Calculated properties

## ZrTi3Mn2 (P4/mmm, #123)
HISS results
atomic volume: 16 Å3/atom

## NbPtSi2 (P4/nmm)
SOGGA results
atomic volume: 15 Å3/atom

## RhNiCuGa (F-43m, #216)
PBEsol results
atomic volume: 12 Å3/atom

## Pd5Sn2 (Ibam)
r2SCAN results
atomic volume: 17 Å3/atom

## BaCa2Ag3O6 (C2/m, #12)
r2SCAN-L results
atomic volume: 15 Å3/atom

## Ti8Pb3SiN4 (R-3m, #166)
MACE-MPA-0 (machine-learned potential) results
atomic volume: 15 Å3/atom

## V7Co (I4/mmm)
PBEsol results
atomic volume: 12 Å3/atom

## SrPdIn4 (Cmcm, #63)
LDA results
atomic volume: 23 Å3/atom

## Sc5GeTe5 (C2/m, #12)
PBEsol results
atomic volume: 25 Å3/atom

## FeSnPb (Ima2)
PBEsol results
atomic volume: 20 Å3/atom

## Co3RhAs4S4 (R3, #146)
HSE06 results
atomic volume: 15 Å3/atom

## Ti4MoBi (C2/m)
PET-MAD-S 1.6 (machine-learned potential) results
atomic volume: 18 Å3/atom

## Sr2Ni3RuGe4 (C222, #21)
r2SCAN results
atomic volume: 18 Å3/atom

## U2W (I4/mmm, #139)
PBEsol+D3(BJ) results
atomic volume: 18 Å3/atom

## SnGe2Si4C3 (Cm)
r2SCAN results
atomic volume: 15 Å3/atom

## NbPt2Se2STe3 (Cm)
r2SCAN+rVV10 results
atomic volume: 25 Å3/atom

## IrCo4Ni (C2)
MACE-MPA-0 (machine-learned potential) results
atomic volume: 12 Å3/atom

## Cs2PtH4 (P42/mnm)
HSE06 results
atomic volume: 24 Å3/atom

## NbVNi6 (Pmm2)
PBEsol results
atomic volume: 11 Å3/atom

## Ga5AlSb4As2 (P1)
PBEsol results
atomic volume: 27 Å3/atom

## PbCGe2Si6 (Cm, #8)
GFN1-xTB (tight binding) results
atomic volume: 21 Å3/atom

## Hf2BN (Cmcm, #63)
r2SCAN results
atomic volume: 12 Å3/atom

## V2CrC2 (Cmc21, #36)
r2SCAN results
atomic volume: 9 Å3/atom

## Ca3MgNb2N6 (P1, #1)
TPSS results
atomic volume: 15 Å3/atom

## Co2NiRu5Ge2Si6 (P1, #1)
r2SCAN results
atomic volume: 13 Å3/atom

## V3WB8 (P6/mmm, #191)
MACE-MPA-0 (machine-learned potential) results
atomic volume: 8 Å3/atom

## Sc4CS3 (I4/mmm)
r2SCAN+rVV10 results
atomic volume: 16 Å3/atom

## Rb2Li2ZnCdSe4 (C222)
PBEsol results
atomic volume: 25 Å3/atom

## ScNiAl5 (P4/mmm, #123)
r2SCAN results
atomic volume: 16 Å3/atom

## NaAgAlBS4 (C2, #5)
MACE-MPA-0 (machine-learned potential) results
atomic volume: 20 Å3/atom

## Ti8SnGeN4O2 (Imm2, #44)
HSEsol results
atomic volume: 11 Å3/atom

## KTlCdSnTe4 (I222, #23)
PBEsol results
atomic volume: 32 Å3/atom